Simulation summary

Q: What does PBE+D3(BJ) give for trigonal In<sub>4</sub>Te<sub>2</sub>SeS in P3m1 ((0001) biaxial strain, ε = -3%)?
A: The strain normal to the (0001) plane is 1.897 %.

Q: What does PBEsol give for trigonal Ga<sub>2</sub>NP in P3m1 ((0001) biaxial strain, ε = +3%)?
A: The strain normal to the (0001) plane is -1.578 %.

Q: What does PBEsol give for TiMn<sub>2</sub> Laves phase ((0001) biaxial strain, ε = +1%)?
A: The strain normal to the (0001) plane is -0.950 %.

Task: estimate the r2SCAN+rVV10 result for trigonal MgGe<sub>2</sub>ZrO<sub>5</sub> in P3m1 ((0001) biaxial strain, ε = -0.75%).
Answer: strain normal to the (0001) plane 0.817 %